1. CoNiCu2 in #156, -2.4% biaxial strain in the (0001) plane, other dimensions held: PBEsol net moment 0.4 μB per atom
2. ZrTi9Ge6 in Amm2, at 9 GPa: MACE-MPA-0 (machine-learned potential) volume 16 Å³ per atom
3. Ga6PAs2Sb3 in Pm, +1.5% uniaxial strain along [001]: r2SCAN+rVV10 volume 25 Å³ per atom
4. ordered ZnIn0.5Al1.5O4 in #166: r2SCAN lattice constant a 5.787 Å, lattice constant c 14.83 Å, density 5.264 g/cm³, mean distance to the nearest neighbour 1.943 Å
5. Ge3Sn3N8 in P-6: r2SCAN volume 14 Å³ per atom
6. ordered W0.5Mo0.5N in #156: PET-MAD-S 1.6 (machine-learned potential) volume 12 Å³ per atom
7. Li2CdSiSe4 in #82: MACE-MPA-0 (machine-learned potential) shear modulus (Hill average) 14.46 GPa, Young's modulus (Hill average) 37.69 GPa, elastic constant C11 47.25 GPa, elastic constant C12 21.28 GPa, elastic constant C13 26.71 GPa, elastic constant C33 44.16 GPa
8. YNi2F8 in #121: r2SCAN net moment 0.5 μB per atom
9. ordered CuIn0.5Al0.5O2 in #12, -1% biaxial strain in the (010) plane: PBEsol calculated band gap 1.0 eV
10. WReS2Se2 in #187, at 4 GPa: LDA largest spin moment on one atom 0.000 μB, spin polarisation near the Fermi level 1.15 %
11. KCuH2O2 in C2: PBEsol+D3(BJ) (remark: doubtful) hole mass (harmonic mean over directions) 6.957 m_e
12. ordered GeSe0.75S0.25 in #36: r2SCAN (remark: doubtful: it includes the strain energy of another functional's geometry) energy of formation -0.2 eV per atom
13. Ni3MnGeO7 in #173: PBE+U net moment 0.0 μB per atom
14. Mo3ReS4Se4 in #156: PBE+D3(BJ) energy of formation -0.7 eV per atom
15. Ca2RuTaO6 in #123, at 12 GPa: PBEsol net moment 0.1 μB per atom
16. HfTiZr2S8 in C222, +1.5% biaxial strain in the (100) plane: PBE volume 24 Å³ per atom
17. ZrSiO4 in #4: r2SCAN density 5.052 g/cm³, mean distance to the nearest neighbour 1.784 Å, lattice constant a 5.001 Å, lattice constant b 4.808 Å, lattice constant c 5.053 Å, β of the conventional cell 97.34 ° [lab value: ZrSiO4 (phase not stated): density 4.69 g/cm³]
18. ordered Sn0.375Ge0.0625Si0.5625 in #160: PET-MAD-S 1.6 (machine-learned potential) volume 26 Å³ per atom
19. Hf3CN2 in P-3m1, +2% uniaxial strain along [0001]: LDA density of states within about 0.2 eV of the Fermi level 0.265 states/eV per atom, energy relative to the unstrained cell 5.283 meV/atom, uniaxial stress, positive in tension 7.736 GPa
20. TiSnPt2S8 in #12, +3.6% biaxial strain in the (001) plane: PBE lattice constant a 12.30 Å, lattice constant b 7.470 Å, lattice constant c 7.237 Å, density 4.942 g/cm³, mean distance to the nearest neighbour 2.444 Å, shortest distance from Pt to its first shell of neighbours 2.417 Å
21. GeSi3C3Sn in #160: PBE density of states within about 0.2 eV of the Fermi level 0.239 states/eV per atom
22. W4S7Se in P3m1, +5.4% shear strain between [1-100] and [0001]: GFN1-xTB (tight binding) (remark: doubtful: this method may have relaxed the cell to another structure than the given one) hole mass (harmonic mean over directions) 0.734 m_e, energy relative to the unstrained cell 0.820 meV/atom, shear stress -0.280 GPa
23. CaFeH3 in #221: PBEsol bulk modulus 102 GPa
24. Sn2Si2CGe3 in Amm2: LDA density of states within about 0.2 eV of the Fermi level 0.123 states/eV per atom